Calculated properties

formula & symmetry & system & functional & mean outward shift of the defect site's first shell of neighbours [Å] & largest shift of a host atom [Å] \\
\hline
ordered In₀.₅Al₀.₅Sb & P4̄m2 & neutral V_In, 32-atom simulation cell & DFT-LDA & -0.418 & 0.466 \\
AlGa₂N₂P & Cm & neutral V_N (site 4 of 4), 24-atom simulation cell & DFT (PBEsol) & 0.016 & 0.416 \\
Cd3S2Se & P3m1 & neutral S vacancy (site 1 of 2), 54-atom cell & r2SCAN meta-GGA & -0.304 & 0.823 \\
zinc-blende GaN & F4̄3m & neutral V_N, 32-atom simulation cell & DFT (PBE) & -0.033 & 0.033 \\
B₃N₂P & Cm & neutral B_P (site 2 of 2), 36-atom simulation cell & DFT (PBE) & -0.147 & 0.238 \\
LuO₇ScSi₂ & C2 & neutral V_Si, 33-atom simulation cell & r2SCAN meta-GGA & 0.201 & 0.700 \\
ordered Mg₀.₅Zn₀.₅O & R3m & neutral V_O (next to 1 Mg and 3 Zn), 28-atom supercell under +3% (0001) biaxial strain ({111} of the parent cubic lattice) & DFT (PBE) & -0.078 & 0.122 \\
willemite-II N₄Si₃ & I4̄3d & neutral V_Si, 28-atom simulation cell & r2SCAN meta-GGA & 0.132 & 0.152 \\